{"compound": "(100) CaAuGa surface", "space_group": "No. 12", "system": "film thickness 7.7 Å", "method": "r²SCAN+SOC", "density of states within about 0.2 eV of the Fermi level [states/eV per atom]": 0.611}
{"compound": "Zr4CN3", "space_group": "P4/mmm", "system": "(110) surface, 11.5 Å film", "method": "rVV10", "density of states within about 0.2 eV of the Fermi level [states/eV per atom]": 0.376}
{"compound": "(11-20) RuNi2Cu surface", "space_group": "No. 187", "system": "film thickness 6.4 Å", "method": "r²SCAN", "density of states within about 0.2 eV of the Fermi level [states/eV per atom]": 1.431}
{"compound": "Ru2Al3", "space_group": "I4/mmm", "system": "(110) surface, 6.5 Å film", "method": "optB88-vdW", "density of states within about 0.2 eV of the Fermi level [states/eV per atom]": 0.550}
{"compound": "CaScB4", "space_group": "No. 191", "method": "SCAN+rVV10", "density of states within about 0.2 eV of the Fermi level [states/eV per atom]": 0.194}
{"compound": "(110) MgZrPtPd surface", "space_group": "No. 216", "system": "film thickness 6.9 Å", "method": "HSE", "remark": "doubtful", "density of states within about 0.2 eV of the Fermi level [states/eV per atom]": 0.582}
{"compound": "TaAs2", "space_group": "No. 139", "method": "DFT-LDA", "density of states within about 0.2 eV of the Fermi level [states/eV per atom]": 0.454, "mean Fermi velocity [10⁵ m/s]": 8.866}
{"compound": "(100) BaNbRhAs2 surface", "space_group": "No. 119", "system": "film thickness 10.2 Å", "method": "HSE", "density of states within about 0.2 eV of the Fermi level [states/eV per atom]": 0.384}
{"compound": "(11-20) KZrTe2 surface", "space_group": "No. 160", "system": "film thickness 6.1 Å", "method": "optB88-vdW", "density of states within about 0.2 eV of the Fermi level [states/eV per atom]": 0.393}
{"compound": "(100) TaNi5 surface", "space_group": "No. 12", "system": "film thickness 11.4 Å", "method": "optB88-vdW", "density of states within about 0.2 eV of the Fermi level [states/eV per atom]": 0.964}
{"compound": "(110) RhCo2Ni surface", "space_group": "No. 99", "system": "film thickness 5.4 Å", "method": "HSE", "remark": "doubtful: the cells may be in different spin or electronic states, so their differences needn't come from the stated change", "density of states within about 0.2 eV of the Fermi level [states/eV per atom]": 0.254, "spin polarisation near the Fermi level [%]": 5.32, "largest spin moment on one atom [μB]": 2.252}
{"compound": "Ni8Sb", "space_group": "I4/mmm", "system": "(001) surface, 5.4 Å film", "method": "r²SCAN", "remark": "doubtful", "density of states within about 0.2 eV of the Fermi level [states/eV per atom]": 1.096, "spin polarisation near the Fermi level [%]": -74.30}
{"compound": "MoPt3Pd3", "space_group": "P63/m", "system": "(0001) surface, 9.0 Å film", "method": "r²SCAN+rVV10", "density of states within about 0.2 eV of the Fermi level [states/eV per atom]": 0.832}
{"compound": "(100) Hf2PdSi2 surface", "space_group": "No. 71", "system": "film thickness 3.8 Å", "method": "r²SCAN", "density of states within about 0.2 eV of the Fermi level [states/eV per atom]": 0.901}
{"compound": "(110) Ir5Co4 surface", "space_group": "No. 139", "system": "film thickness 11.0 Å", "method": "GGA-PBEsol", "remark": "not the ground state", "density of states within about 0.2 eV of the Fermi level [states/eV per atom]": 1.609, "spin polarisation near the Fermi level [%]": -9.77, "largest spin moment on one atom [μB]": 1.273}
{"compound": "(11-20) Mo3Ru2Ni surface", "space_group": "No. 187", "system": "film thickness 8.2 Å", "method": "GGA-PBEsol", "density of states within about 0.2 eV of the Fermi level [states/eV per atom]": 1.104}
{"compound": "NiAu8", "space_group": "No. 139", "method": "PBEsol+SOC", "density of states within about 0.2 eV of the Fermi level [states/eV per atom]": 0.396}
{"compound": "Nb5In", "space_group": "No. 123", "method": "BEEF-vdW", "density of states within about 0.2 eV of the Fermi level [states/eV per atom]": 0.810}
{"compound": "(010) VNiGe surface", "space_group": "No. 11", "system": "film thickness 6.1 Å", "method": "HSE", "density of states within about 0.2 eV of the Fermi level [states/eV per atom]": 0.484}
{"compound": "(100) Mg3Pt7 surface", "space_group": "No. 12", "system": "film thickness 13.9 Å", "method": "GGA-PBEsol", "density of states within about 0.2 eV of the Fermi level [states/eV per atom]": 0.664}
{"compound": "Fe4Co3", "space_group": "I4/mmm", "system": "(100) surface, 4.2 Å film", "method": "GGA-PBEsol", "density of states within about 0.2 eV of the Fermi level [states/eV per atom]": 1.391, "spin polarisation near the Fermi level [%]": -68.53, "largest spin moment on one atom [μB]": 2.953}
{"compound": "(001) TiAl12 surface", "space_group": "No. 204", "system": "film thickness 7.6 Å", "method": "r²SCAN", "density of states within about 0.2 eV of the Fermi level [states/eV per atom]": 0.344}
{"compound": "YTe2", "space_group": "No. 129", "method": "r²SCAN", "density of states within about 0.2 eV of the Fermi level [states/eV per atom]": 0.165}
{"compound": "Ag3ZnIn3", "space_group": "P63/mmc", "system": "(0001) surface, 11.1 Å film", "method": "GGA-PBEsol", "density of states within about 0.2 eV of the Fermi level [states/eV per atom]": 0.399}
{"compound": "(010) NbCoB2 surface", "space_group": "No. 62", "system": "film thickness 7.9 Å", "method": "DFT-LDA", "density of states within about 0.2 eV of the Fermi level [states/eV per atom]": 0.605}
{"compound": "VB2", "system": "film with its surfaces parallel to the (10-11) planes, around 8 Å in thickness", "method": "mBEEF", "density of states within about 0.2 eV of the Fermi level [states/eV per atom]": 0.311}
{"compound": "(110) MgZr3Pt2PdAl2 surface", "space_group": "No. 38", "system": "film thickness 5.2 Å", "method": "r²SCAN", "density of states within about 0.2 eV of the Fermi level [states/eV per atom]": 0.731}
{"compound": "(100) NbPd8 surface", "space_group": "No. 139", "system": "film thickness 16.5 Å", "method": "r²SCAN+D3(BJ)-ATM", "density of states within about 0.2 eV of the Fermi level [states/eV per atom]": 0.833}
{"compound": "Mg4Ag5Zn", "system": "film with its surfaces parallel to the (110) planes, about 9 Å thick, with indium in place of the outermost magnesium", "method": "r²SCAN", "remark": "doubtful", "density of states within about 0.2 eV of the Fermi level [states/eV per atom]": 0.329}
{"compound": "(110) VMn2Zn surface", "space_group": "No. 123", "system": "film thickness 4.1 Å", "method": "DFT-LDA", "remark": "doubtful", "density of states within about 0.2 eV of the Fermi level [states/eV per atom]": 1.110, "spin polarisation near the Fermi level [%]": -43.72, "largest spin moment on one atom [μB]": 2.178}
{"compound": "(100) Pd8SbSe2 surface", "space_group": "No. 12", "system": "film thickness 13.9 Å", "method": "HISS", "density of states within about 0.2 eV of the Fermi level [states/eV per atom]": 0.303}
{"compound": "(001) BaAsF surface", "space_group": "No. 63", "system": "film thickness 10.8 Å", "method": "GGA-PBEsol", "density of states within about 0.2 eV of the Fermi level [states/eV per atom]": 0.153}